First-principles data

crystal  symmetry  case  theory  remark  result
CuHgSI  Pna21, No. 33  -  r²SCAN+rVV10  without LO-TO splitting  highest phonon wavenumber at q = 0 (without LO–TO splitting) 351 1/cm
Ba2Sr(AsO4)2  R-3m  holes  HSE06+SOC  -  Seebeck coefficient at 900 K and a carrier concentration of 1e+18 cm⁻³ 840 uV/K; Seebeck coefficient at 900 K and a carrier concentration of 1e+19 cm⁻³ 642 uV/K; Seebeck coefficient at 900 K and a carrier concentration of 1e+20 cm⁻³ 443 uV/K; Seebeck coefficient at 900 K and a carrier concentration of 1e+21 cm⁻³ 247 uV/K
BaAl2Sb2O7  R32, No. 155  at a temperature of 600 K  r2SCAN meta-GGA  -  lattice contribution to the thermal conductivity 1.5 W/(m K); kL (no isotope scattering) 1.5 W/(m K); lattice contribution to the thermal conductivity with 100 nm grains 1.3 W/(m K); phonon thermal diffusivity 0.68 mm²/s; constant-volume volumetric heat capacity ρc_v 2.19 MJ/(m³ K); mode-heat-capacity-weighted average anharmonic linewidth as a percentage of frequency 4.7
intermetallic LaZnSn  P63/mmc, No. 194  hole-type charge carriers  r²SCAN+SOC  The undoped crystal's own electrons and holes change the coefficient by 10 μV/K or more up to 10²⁰ per cm³ at 300 K, up to 10²¹ at 600 K and up to 10²¹ at 900 K, and the second set's often at heavier doping and lower temperature too. Those values, of which some even have their sign reversed, hang on the overlap, and on giving electrons and holes the same relaxation time. r2SCAN can close a real gap. HSE06 gives these bands no gap  Seebeck coefficient at 600 K and a carrier concentration of 1e+18 cm⁻³ -38 uV/K; Seebeck coefficient at 600 K and a carrier concentration of 1e+19 cm⁻³ -38 uV/K; Seebeck coefficient at 600 K and a carrier concentration of 1e+20 cm⁻³ -36 uV/K; Seebeck coefficient at 600 K and a carrier concentration of 1e+21 cm⁻³ 14 uV/K
lucabindiite (KAs4O6Cl)  -  -  r²SCAN and r²SCAN+rVV10  -  ε(0) 11.7
Ba2SiTe4  P21/m, No. 11  -  r²SCAN+rVV10  -  vibrational Helmholtz energy A_vib at 50 K 19 meV per atom; vibrational Helmholtz energy A_vib at 100 K 10 meV per atom; vibrational Helmholtz energy A_vib at 200 K -22 meV per atom; vibrational Helmholtz energy A_vib at 298 K -66 meV per atom; vibrational Helmholtz energy A_vib at 600 K -245 meV per atom; vibrational Helmholtz energy A_vib at 1000 K -541 meV per atom
BaSr2MgSi2O8  P-3m1, No. 164  -  HSE06 hybrid DFT  -  clamped-ion dielectric permittivity ε(∞) 3.06; refr. index 1.75; birefringence 0.036; sub-gap reflectivity R 0.074; high-frequency polarizability α∞ 17.9 Å³ per formula unit
yttrium zinc sulfide (Y2ZnS4)  Pnma, No. 62  at a temperature of 300 K  r2SCAN meta-GGA  -  lattice thermal conductivity along the a axis within a single 100 nm grain 1.9 W/(m K); lattice contribution to the thermal conductivity along b within one grain of size 100 nm 2.7 W/(m K); intragranular κ_lat along the c axis (grain size 100 nm) 2.5 W/(m K)
bismuth indium telluride (BiIn2Te4)  P4/nnc, No. 126  hole-type charge carriers  r²SCAN+SOC  The undoped crystal's own electrons and holes change the coefficient by 10 μV/K or more up to 10¹⁸ per cm³ at 900 K, and the second set's often at heavier doping and lower temperature too. Those values hang on the gap, and on giving electrons and holes the same relaxation time. r2SCAN usually makes a gap too narrow. HSE06 gives these bands a gap of 1.17 eV  Seebeck coefficient at 600 K and a carrier concentration of 1e+18 cm⁻³ 590 uV/K; Seebeck coefficient at 600 K and a carrier concentration of 1e+19 cm⁻³ 392 uV/K; Seebeck coefficient at 600 K and a carrier concentration of 1e+20 cm⁻³ 200 uV/K; Seebeck coefficient at 600 K and a carrier concentration of 1e+21 cm⁻³ 54 uV/K
elpasolite Cs2AgSbCl6  -  -  r²SCAN+rVV10  -  hull distance 0.0 meV per atom; cohesive energy Ec 3.13 eV/atom; ρ 3.93 g/cm³; formation energy E_f calculated with spin–orbit coupling (SOC) -1.581 eV/atom
FeInTeO6  P42nm  at 600 K  r²SCAN+U  -  lattice contribution to the thermal conductivity 6.6 W/(m K); kL (no isotope scattering) 6.6 W/(m K); lattice contribution to the thermal conductivity with 100 nm grains 4.8 W/(m K); phonon thermal diffusivity 2.0 mm²/s; constant-volume volumetric heat capacity ρc_v 3.28 MJ/(m³ K); mode-heat-capacity-weighted average anharmonic linewidth as a percentage of frequency 2.9
Na4Cd2Si3O10  C2/c  at 600 K  r2SCAN meta-GGA  -  cutoff frequency for 50% of the phonon heat transport in 100 nm grains 56 1/cm; cutoff frequency for 90% of the phonon heat transport in 100 nm grains 237 1/cm